Mg3Sn (P63/mmc), (0001) surface, 12.9 Å film by r2SCAN -> nearest-neighbor distance averaged over all atoms 3.102 Å, slab thickness d between the centres of the outermost atoms 10.31 Å, smallest interatomic separation 3.085 Å
hexagonal TaGe2(0001) (P6222), 9.0 Å film by PBE -> workfunction 4.37 eV
CoNiSi4 (R-3m) by PET-OMat-S (machine-learned potential) -> V/N 13.0 Å³/atom
orthorhombic ZrSnN2Cl2 (Pmm2) by PBE+D3(BJ) -> cell parameter a 3.545 Å, b 4.110 Å, cell length c 8.099 Å, calculated density 4.346 g cm⁻³, nearest-neighbor distance averaged over all atoms 2.278 Å, average distance between Sn and its 4 nearest neighbours 2.167 Å
rhombohedral CdHgSSe(11-20) (R3m), 6.5 Å film by PBE+D3 -> calculated energy band gap 1.46 eV
trigonal Hf2TiNb3N6 (P3m1), neutral titanium vacancy defect, 48-atom cell, from the pure elements by PBE -> formation energy 3.44 eV
orthorhombic GaAl5P6 (Pmm2) by GW (G0W0 from PBE) -> calculated energy band gap 2.27 eV
orthorhombic TiO2 (C2221), neutral titanium vacancy defect, 36-atom cell by r2SCAN -> total magnetic moment per cell 2 μ_B, maximum local spin moment 0.741 μ_B